Computed values

crystal, space group, theory, result
Sr3Ga2P4, Pnnm, r2SCAN+rVV10, electron mass (along c) 0.14 m_e; electron mass (along a) 1.3 m_e; electron mass (along b) 1.7 m_e
monoclinic C2HAg2ClN2S2, "P21/c, #14", r2SCAN+rVV10, electron mass (along b) 3.6 m_e; electron mass (normal to the bc plane) 6.8 m_e
monoclinic RbTlFeBr4, "P21, #4", r2SCAN+U+rVV10, electron mass (at 4° from the normal to the ab plane) 10 m_e; electron mass (at 4° from a) 34 m_e
Rb2K3NaBr6, C2/m, r2SCAN+rVV10, electron mass (along b) 0.39 m_e; electron mass (across that direction) 0.38 m_e
triclinic Bi2AuF12, "P-1, #2", r2SCAN+rVV10, electron mass (at 19° from [11−1]) 0.82 m_e; electron mass (at 15° from [1−1−1]) 1.0 m_e; electron mass (at 26° from the normal to the bc plane) 1.2 m_e
C14H8N2S2, P21/c, r2SCAN+rVV10, electron mass (at 14° from the normal to the ab plane) 2.0 m_e; electron mass (along b) 3.0 m_e; electron mass (at 14° from a) 5.6 m_e
orthorhombic Ag3TaS4, "Pmn21, #31", r²SCAN, electron mass (along c) 1.1 m_e; electron mass (along b) 1.7 m_e; electron mass (along a) 5.2 m_e
triclinic C3H10BaNO9P3, "P-1, #2", r2SCAN+rVV10, electron mass (at 12° from b) 1.8 m_e; electron mass (at 25° from [10−1]) 3.8 m_e; electron mass (at 20° from [101]) 4.1 m_e